* BaNbS3 (Pm-3m), +1% biaxial strain in the (001) plane: PET-MAD-S 1.6 (machine-learned potential) energy relative to the unstrained structure 2.188 meV/atom, direction-averaged in-plane stress σip (positive for tension) 1.467 GPa
* Hg₂Cd₂MgTe₅ (I4̄m2), [001] axis strained uniaxially by -2%: DFT (r2SCAN) energy relative to the unstrained structure 0.985 meV/atom, uniaxial stress (tension positive) -0.419 GPa
* Li₆PO₅I (F4̄3m), +3% biaxial strain parallel to (001): DFT (r2SCAN) energy relative to the unstrained structure 6.808 meV/atom, direction-averaged in-plane stress σip (positive for tension) 3.460 GPa
* Al₆Co₆Ti (Immm), -1% biaxial strain parallel to (001): EAM (force field) (remark: doubtful: it relaxed to a cell whose proportions differ from the given one's by over 8%) energy relative to the unstrained structure 1.172 meV/atom, direction-averaged in-plane stress σip (positive for tension) -1.303 GPa
* Sc2FeCo3 (R-3m), +1.6% biaxial strain in the (0001) plane, other dimensions held: DFT-PBEsol energy relative to the unstrained structure 4.501 meV/atom
* TaNbZn4Tl2 (P4/mmm), +1% biaxial strain in the (110) plane, other dimensions held: PET-OMat-S (machine-learned potential) energy relative to the unstrained structure 2.654 meV/atom, direction-averaged in-plane stress σip (positive for tension) 2.276 GPa
* ScLaO₂Se (Cmcm), [100] axis strained uniaxially by +1.2%: DFT-PBEsol energy relative to the unstrained structure 1.041 meV/atom, uniaxial stress (tension positive) 1.679 GPa
* ULi₆O₆ (R3̄m), [11̄00] axis strained uniaxially by +1%: MACE-MPA-0 (machine-learned potential) energy relative to the unstrained structure 0.424 meV/atom, uniaxial stress (tension positive) 1.152 GPa